Simulation summary

Crystal	Space group	experiment	Functional	Remark	Result
trigonal CuScSe2	P3m1	CuScSe2 (trigonal, P-3): density = 5.39 g/cm³ (X-ray)	r2SCAN	-	shear modulus 32.1 GPa; Young's modulus E 84.4 GPa; Poisson's ratio 0.32; calculated density 5.29 g cm⁻³; bulk modulus 76.1 GPa; elastic anisotropy (universal index) 0.39
monoclinic CaGeSi	P2/m	-	r2SCAN	-	interband contribution to ε_2 at 0.5 eV 0.72; interband contribution to ε_2 at 0.75 eV 0.48; interband contribution to ε_2 at 1 eV 1.3; interband contribution to ε_2 at 1.25 eV 2.8; interband contribution to ε_2 at 1.5 eV 3.8; interband contribution to ε_2 at 2 eV 9.2
monoclinic CsRbMnBr4	P2_1/m	-	r2SCAN+U+rVV10	-	average electron effective mass 0.45 m0
tetragonal NdScGe	I4/mmm	-	r2SCAN	metallic, and in good metals electrons carry most of the heat	B/G 1.48; longitudinal wave speed c_L 4.81 km s⁻¹; shear wave velocity 2.87 km s⁻¹; mean sound speed 3.18 km s⁻¹; Debye temperature T_D 324 K; minimal lattice thermal conductivity (k_min) 0.69 W/mK
C7H7NO6Zn	C2/c	-	r2SCAN+rVV10	-	slope of E_g versus pressure -170 meV/GPa; calculated change in band gap per unit volumetric strain 3.99 eV; calculated change in the smallest direct energy gap per unit volumetric strain 4.36 eV; bulk modulus 23.4 GPa
orthorhombic Zn(OH)F	Pnma	-	r2SCAN	-	second-order elastic constant C11 152 GPa; second-order elastic constant C12 72.8 GPa; second-order elastic constant C13 54.3 GPa; second-order elastic constant C22 169 GPa; second-order elastic constant C23 43.3 GPa; second-order elastic constant C33 94.4 GPa
CaAg(SO4)2	P-1	-	r2SCAN	-	nearest-neighbour bond length d(S–O) 1.46 Å; nearest-neighbour bond length d(Ag–O) 2.14 Å; nearest-neighbour bond length d(Ca–O) 2.36 Å
trigonal Y3SbTe2	P-3m1	-	r2SCAN+rVV10	-	plasma energy 4.86 eV; rms Fermi velocity ⟨v_F²⟩^(1/2) 7.46 ×10⁵ m/s; ρ_0 × λ 16.3 ×10⁻¹⁶ Ω m²; minimum plasma frequency 4.78 eV; largest principal value of ω_p 4.90 eV; product of bulk resistivity and mean free path (ρ_0λ) along the optimal axis 16.1 ×10⁻¹⁶ Ω m²
monoclinic Cs3Rb2KF6	C2/m	-	HSE06	-	calculated bandgap energy 7.51 eV
rhombohedral Fr2IBr	R-3m	-	r2SCAN + spin-orbit coupling	-	valence-band spin splitting Δ_v 0.00 meV; spin-splitting parameter α of the valence band 0.00 eV Å; spin splitting Δ_CB 0.00 meV; SOC-induced spin-splitting parameter α (conduction band) 0.00 eV Å
orthorhombic NbFe6Al5	Immm	-	r2SCAN	-	shear modulus 85.0 GPa; Young's modulus E 203 GPa; Poisson's ratio 0.19; calculated density 6.08 g cm⁻³; bulk modulus 109 GPa; elastic anisotropy (universal index) 0.79
Y2AgZnAs2O2	P-4m2	-	r2SCAN	-	nearest-neighbour bond length d(Y–O) 2.24 Å; nearest-neighbour bond length d(Ag–As) 2.62 Å; nearest-neighbour bond length d(Zn–As) 2.62 Å
rhombohedral Ag6MnBr12	R-3	-	r2SCAN+U+rVV10	-	volume per atom 26.7 Å^3/atom
tetragonal TiV4Mn5	P4/mmm	-	r2SCAN	-	calculated bandgap energy 0.00 eV
monoclinic MnGe13Si17P	Pm	-	r2SCAN shifted to the HSE06 gap	-	long-wavelength index of refraction 3.72; electronic dielectric constant 13.9; 589 nm refractive index 4.22; double refraction at long wavelengths 0.218; 589 nm birefringence 0.174; direct-transition absorption onset at α = 1 × 10⁴ cm⁻¹ 0.92 eV
monoclinic Li3Tb2ErSe6	C2/m	-	r2SCAN	-	volume per atom 23.1 Å^3/atom